When an Y_{Ti} center in rutile TiO2 (charge 0, spin 1/2, about C1 symmetry, nucleus: O with 3 Ti at 1.95 to 1.99 Å, 2.73 Å from the atom with the most spin) is calculated with PBEsol on HSE06 geometries (remark: the sign means little, as η is near 1), the ¹⁷O NQCC is 0.90 MHz. When the (Sc_{Zr} + C_{O}) complex in m-ZrO2 (charge 0, spin 1/2, on the O site with 3 Zr at a mean 2.09 Å, about C1 symmetry, nucleus: O with 3 Zr at 2.01 to 2.11 Å, 2.82 Å from the atom with the most spin) is calculated with r²SCAN on HSE06 geometries (remark: this charge is never the stable one), the ¹⁷O NQCC is 0.75 MHz and the net unpaired spin inside the atomic Voronoi polyhedron is 0.013 electrons. We ran r²SCAN on HSE06 geometries on Ga on Hf's site next to Y on Hf's site in HfZrO4 in Pc (polar orthorhombic phase, Hf and Zr in alternate (001) planes, charge -1, spin 1/2, about C1 symmetry, nucleus: O with 1 Ga at 1.95 Å, 1 Zr at 2.27 Å and 1 Y at 2.52 Å, with the most spin) (remark: a lower, rearranged state exists) and found that its ¹⁷O NQCC is -9.40 MHz and its net unpaired spin inside the atomic Voronoi polyhedron is 0.619 electrons. When the (N_{i} + Ta_{Hf}) complex in monoclinic HfO2 in P21/c (charge +1, spin 1/2, about C1 symmetry, nucleus: O with 1 Ta at 2.00 Å and 2 Hf at 2.09 to 2.14 Å, 2.93 Å from the atom with the most spin) is calculated with r²SCAN on HSE06 geometries (remark: this charge is never the stable one; the sign means little, as η is near 1), the ¹⁷O NQCC is -2.03 MHz. We ran r²SCAN on HSE06 geometries on a Fe_{Mg} center in periclase (MgO) (charge 0, spin 2, about C2h symmetry, nucleus: O with 5 Mg at 2.06 to 2.10 Å and 1 Fe at 2.15 Å, 2.15 Å from the atom with the most spin, mean of 4 alike) and found that its ¹⁷O NQCC is -0.79 MHz and its net unpaired spin inside the atomic Voronoi polyhedron is 0.052 electrons. We ran r²SCAN on HSE06 geometries on the (Ge_{Al} + Ca_{Al}) complex in α-Al2O3 in R-3c (charge +1, spin 1/2, about C1 symmetry, nucleus: O with 4 Al at 1.87 to 2.18 Å and 1 O at 2.12 Å, with the most spin) and found that its ¹⁷O NQCC is -7.31 MHz and its net unpaired spin inside the atomic Voronoi polyhedron is 0.446 electrons. When a Co_{La} center in A-type La2O3 (charge +1, spin 5/2, about C3v symmetry, nucleus: O with 1 Co at 1.79 Å and 3 La at 2.62 to 2.70 Å, 1.79 Å from the atom with the most spin, mean of 3 alike) is calculated with r²SCAN on HSE06 geometries, the ¹⁷O NQCC is 1.95 MHz and the net unpaired spin inside the atomic Voronoi polyhedron is 0.457 electrons. We ran r²SCAN on HSE06 geometries on the (Na_{i} + S_{O}) complex in α-quartz SiO2 in P3221 (charge 0, spin 1/2, about C1 symmetry, nucleus: O with 2 Si at 1.59 to 1.69 Å, 1.69 Å from the atom with the most spin) and found that its ¹⁷O NQCC is -4.83 MHz and its net unpaired spin inside the atomic Voronoi polyhedron is 0.091 electrons. When a Rh_{Ge} center in tetragonal GeO2 (charge +1, spin 1, about D2h symmetry, nucleus: O with 2 Ge at 1.90 to 1.91 Å and 1 Rh at 1.92 Å, 1.92 Å from the atom with the most spin, mean of 2 alike) is calculated with r²SCAN on HSE06 geometries, the ¹⁷O NQCC is 6.91 MHz and the net unpaired spin inside the atomic Voronoi polyhedron is 0.115 electrons. We ran r²SCAN on HSE06 geometries on the (V_{Y} + Si_{Y}) complex in cubic Y2O3 in Ia-3 (charge -1, spin 1/2, on the Y site with 6 O at a mean 2.28 Å and the Y site with 6 O at a mean 2.28 Å, about C1 symmetry, nucleus: O with 4 Y at 2.21 to 2.33 Å, 2.78 Å from the atom with the most spin) (remark: this charge is never the stable one) and found that its ¹⁷O NQCC is 0.88 MHz and its net unpaired spin inside the atomic Voronoi polyhedron is 0.051 electrons. When the (Zn_{In} + Ge_{In}) complex in bixbyite In2O3 (charge +1, spin 1/2, on the In site with 6 O at a mean 2.18 Å and the In site with 6 O at a mean 2.19 Å, about C1 symmetry, nucleus: O with 1 Zn at 2.19 Å and 3 In at 2.26 to 2.43 Å, with the most spin) is calculated with r²SCAN on HSE06 geometries (remark: a lower, rearranged state exists), the ¹⁷O NQCC is -9.56 MHz and the net unpaired spin inside the atomic Voronoi polyhedron is 0.537 electrons.